Computed values

| compound | case | method | remark | molecular adsorption energy (negative if bound) [eV] |
|---|---|---|---|---|
| amorphous MoO3 with 4.1 OH per nm² (a model of molybdenum's native oxide), carrying the product of O-H* + Mo(NMe2)4 → O-Mo(NMe2)3* + HNMe2 | H2 adsorbed, 1.46 nm² cell | HSE06-D3(BJ)//r2SCAN+rVV10 | not checked against measurements; includes a rearrangement of the surface; its electronic state is in doubt; one patch of a glass that a learned potential made; the precursor's own reaction is doubtful | -0.26 |
| bare TiN(100) | tricarbonyl(trimethylenemethane)ruthenium adsorbed on a full inhibitor layer of pinacolborane (bound by HBpin → HBpin*; 2.2 per nm²), less one molecule per cell,, 1.78 nm² cell | r2SCAN+rVV10 | not checked against measurements; its electronic state is in doubt; the inhibitors move aside, over an unknown barrier | -1.19 |
| Si0.5Ge0.5(100), with OH on each dimer's Si and H on its Ge, on alternate sides of the row | RuO4 adsorbed, 1.22 nm² cell | HSE06-D3(BJ)//r2SCAN+rVV10 | not checked against measurements; a lower, reacted state exists; an electron probably moves on adsorption; one random arrangement of the alloy | -0.72 |
| methylated amorphous SiO2 with 2.8 Si-CH3/nm² and 1.4 OH/nm² (model of SiOCH) | trihydrido(trimethylamine)aluminium adsorbed on a full inhibitor layer of (dimethylamino)trimethylsilane (bound by SiMe3(NMe2) + H* → SiC3H9* + C2H7N; 0.7 per nm²), 1.45 nm² cell | HSE06-D3(BJ)//r2SCAN+rVV10 | not checked against measurements; one patch of a glass that a learned potential made; the slab may have a lower form | -0.59 |
| W(110)-(2×1)-O (0.5 ML, threefold hollow sites) | HfCl4 adsorbed on a full inhibitor layer of butanethiol (bound by BuSH → C4H9S* + ½ H2; 5.3 per nm²), 1.70 nm² cell | r2SCAN+rVV10 | not checked against measurements | -0.41 |
| non-crystalline HfO2 with 6.7 surface OH groups per square nanometer | tris(cyclopentadienyl)lanthanum adsorbed, 1.19 nm² cell | HSE06-D3(BJ)//r2SCAN+rVV10 | not checked against measurements; one patch of a glass that a learned potential made | -1.85 |
| bare Mo(110) slab | MoCl5 adsorbed on a full inhibitor layer of hexanethiol (bound by HexSH → C6H13S* + ½ H2; 5.9 per nm²), 1.54 nm² cell | r2SCAN+rVV10 | not checked against measurements; the adsorbed precursor is ionized, so this holds only at about one per cell | -1.46 |
| bare Ru(0001) | dicobalt hexacarbonyl tert-butylacetylene adsorbed on a full inhibitor layer of aniline (bound by aniline → C6H6N* + ½ H2; 1.9 per nm²), 1.57 nm² cell | optB88-vdW//r2SCAN+rVV10 | not checked against measurements | -1.29 |
| NiSi(010) (bare, space group Pnma, shortest axis b) | Mo(CO)6 adsorbed, 1.13 nm² cell | RPBE//r2SCAN+rVV10 | not checked against measurements; the slab has a lower form | 0.78 |
| a-Si3N4 with 4.3 NH2/nm² and 4.3 NH/nm² | tetrakis(dimethylamido)hafnium adsorbed on a full inhibitor layer of pinacolborane (bound by HBpin + H* → BC6H12O2* + H2; 1.7 per nm²), 1.16 nm² cell | ωB97M-V//r2SCAN+rVV10 | not checked against measurements; one patch of a glass that a learned potential made; the slab has a lower form | -0.99 |
| Cu2O(100) with a bridging OH density of 5.6 nm⁻², as a model of the native oxide on Cu | bis(ethylcyclopentadienyl)ruthenium adsorbed on a full inhibitor layer of 3-hexyne (bound by hexyne + H* → C6H11*; 2.8 per nm²), 1.43 nm² cell | optB88-vdW//r2SCAN+rVV10 | not checked against measurements | -0.94 |
| bare Cu(111) slab | Si(NCO)4 adsorbed on a full inhibitor layer of aniline (bound by aniline → C6H6N* + ½ H2; 5.4 per nm²), less one molecule per cell,, 1.48 nm² cell | r2SCAN+rVV10 | not checked against measurements | -0.47 |
| amorphous WO3 with 4.1 OH per nm² (a model of tungsten's native oxide), carrying the product of O-H* + RuCp2 → O-Ru(C5H5)* + CpH | H2 adsorbed, 1.46 nm² cell | HSE06-D3(BJ)//r2SCAN+rVV10 | not checked against measurements; one patch of a glass that a learned potential made; the precursor's own reaction is doubtful | -0.10 |
| Si(100)-(2×1), with one H on each dimer atom | bis(acetylacetonato)dicarbonylruthenium adsorbed, 2.36 nm² cell | HSE06-D3(BJ)//r2SCAN+rVV10 | not checked against measurements | -0.70 |
| bare Rh(111) slab | MoO2Cl2 adsorbed on a full inhibitor layer of butanethiol (bound by BuSH → C4H9S* + ½ H2; 7.0 per nm²), less one molecule per cell,, 0.99 nm² cell | r2SCAN+rVV10 | not checked against measurements; r2SCAN+rVV10's magnetism here may be an artefact; the reference layer relaxed to a lower form | -0.70 |
| non-crystalline Al2O3 with 7.2 surface OH groups per square nanometer | bis(tert-butylimido)bis(dimethylamido)molybdenum adsorbed on a full inhibitor layer of acetic acid (bound by AcOH + OH* → C2H3O2* + H2O; 5.4 per nm²), 1.11 nm² cell | optB88-vdW//r2SCAN+rVV10 | not checked against measurements; crowded by its periodic images; one patch of a glass that a learned potential made; the reference layer relaxed to a lower form; the slab has a lower form | -1.14 |
| clean (100) surface of TiC | bis(ethylcyclopentadienyl)ruthenium adsorbed on a full inhibitor layer of butanethiol (bound by BuSH → C4H9S* + H*; 2.5 per nm²), less one molecule per cell,, 1.21 nm² cell | optB88-vdW//r2SCAN+rVV10 | not checked against measurements | -1.40 |
| bare cubic TaN(100), distorted | MoCl5 adsorbed on a full inhibitor layer of 3-hexyne (bound by hexyne → C6H9* + ½ H2; 3.2 per nm²), less one molecule per cell,, 1.54 nm² cell | r2SCAN+rVV10 | not checked against measurements; its electronic state is in doubt; the ideal slab's distortion is peculiar to this cell | -6.54 |